BiS2 (C2/m); QSGW; QSGW direct band gap: 2.14 eV